Computed values

With r2SCAN+rVV10, we obtain for the Pb3SiTe4 (310) surface in Pm-3m (remark: perhaps lowered by a distortion) a surface energy γ of 0.28 J/m2.
Calculations on the ZrHfC (100) surface in C2/m with PBEsol yield an electron work function of 4.42 eV.
With r²SCAN, we obtain for trinickel nitride in Pm-3m a V/N of 12.1 Å³ per atom.
With r2SCAN+rVV10, we obtain for wurtzite-stannite MgCu2SiSe4 a bulk modulus K of 68 GPa.
With the RPA on the bulk modulus (on r2SCAN's orbitals), we obtain for Mo2AsS2 in P21/m a bulk modulus K calculated within the RPA of 116.3 GPa.
Calculations on 6H-TcBaO3 (no spin) with r²SCAN yield a mass density of 7.09 g/cm3, a crystal binding energy relative to isolated atoms of 5.67 eV per atom and a N(E_F) of 0.706 per eV per atom.
Calculations on LiHC2O2 in P-1 with r2SCAN+rVV10 yield a bulk modulus K of 43 GPa.
With r²SCAN, we obtain for Mo3B2 in P4/mbm a shear modulus G of 185 GPa and a Young modulus of 465 GPa.
With r²SCAN, we obtain for the (110) surface of Ti2SnO6 in C2/m an E_vac − E_VBM of 7.44 eV.
Calculations on half-Heusler RhTiSb in F-43m with r²SCAN yield a relative energy of the ZrBeSi-type structure of 319 meV per atom.
Calculations on Mg2BN2Br in C2/c with diffusion Monte Carlo on cohesion (with LDA's fixed nodes) yield an atomisation energy per atom calculated with diffusion QMC of 4.66 eV per atom.
With r²SCAN, we obtain for the AlMn3Sc2 (201) surface in C2 an electron work function of 3.44 eV.
Calculations on AlMnY in Imma with r²SCAN yield a shear modulus G of 52 GPa and a Young modulus of 125 GPa.
Calculations on gahnite (zinc aluminate) with r²SCAN yield a mass density of 4.62 g/cm3, an E_hull (compound itself excluded from the hull) of -66 meV per atom and a crystal binding energy relative to isolated atoms of 5.76 eV per atom. When it is measured, the density is 4.58 g/cm³ (spinel, specific gravity).
Calculations on Co2Mn3 in R-3m with r²SCAN yield a mass density of 7.61 g/cm3, an E_hull (compound itself excluded from the hull) of 85 meV per atom, a crystal binding energy relative to isolated atoms of 3.95 eV per atom and a N(E_F) of 0.71 per eV per atom.
With r²SCAN, we obtain for Nb2BaNaO6 in P4/mmm an E_hull (compound itself excluded from the hull) of -3 meV per atom, a crystal binding energy relative to isolated atoms of 6.24 eV per atom and a N(E_F) of 0.19 per eV per atom.